DFT results

[r2SCAN meta-GGA] orthorhombic Ni₂Si (Pnma), Sᵢ diffusion, at the highest saddle for diffusion within the (001) plane, S next to 4 Ni and 2 Si, host Si displaced off the lattice sites: energy ħω of the lower of the two S modes transverse to the diffusion path (frozen lattice) = 57 meV, ħω of S (stiffer of two modes perpendicular to the path, fixed host) = 58 meV